Calculated properties

compound  system  theory  remark  ¹⁷O quadrupolar coupling constant C_Q [MHz]  asymmetry parameter η of the electric field gradient tensor
a-InGaZnO4 (low density, 4.75 g/cc)  O atom (bonded to 1 In and 2 Ga at 1.89 to 2.15 Å), sample 2, generated by quenching, no defect introduced  r2SCAN  such values missed their lab check; a learned potential made the glass  4.02  0.69